compound  symmetry  functional  result
monoclinic K3PuF6  P2_1/c  r²SCAN  electron DOS effective mass 31 mₑ; electron effective density of states (Nc) at room temperature 4.3e+21 cm⁻³; energy separation to the next conduction band of the same spin 0.00 eV; energy of the opposite-spin conduction band minimum above the CBM 0.62 eV; valence band DOS mass 27 mₑ; VB effective density of states at room temperature 3.6e+21 cm⁻³
orthorhombic In2NpSbO8  Cmmm  r²SCAN  electron DOS effective mass 2.3 mₑ; electron effective density of states (Nc) at room temperature 9e+19 cm⁻³; energy separation to the next conduction band of the same spin 0.17 eV; hole effective mass mp* 27 mₑ; valence band DOS mass 19 mₑ; VB effective density of states at room temperature 2.1e+21 cm⁻³
hexagonal Rb2Ni3S4  P6_3/mmc  r²SCAN  electron DOS effective mass 5.5 mₑ; electron effective density of states (Nc) at room temperature 3.2e+20 cm⁻³; energy separation to the next conduction band 0.03 eV; hole effective mass mp* 2.6 mₑ; valence band DOS mass 6.9 mₑ; VB effective density of states at room temperature 4.6e+20 cm⁻³
rhombohedral Rb2Zn(SeO3)2  R-3m  r²SCAN  electron DOS effective mass 0.70 mₑ; electron effective density of states (Nc) at room temperature 1.5e+19 cm⁻³; energy separation to the next conduction band 0.42 eV; hole effective mass mp* 7.8 mₑ; valence band DOS mass 16 mₑ; VB effective density of states at room temperature 1.5e+21 cm⁻³